Formula & Space group & Theory & Formation enthalpy [eV/atom] \\
\hline
monoclinic sodium manganese plutonium oxide (Na3Mn2PuO6) & C2/m & r2SCAN+U & -2.32 \\
rhombohedral Ge3PSe4Y8 & R-3m & r2SCAN & -1.74 \\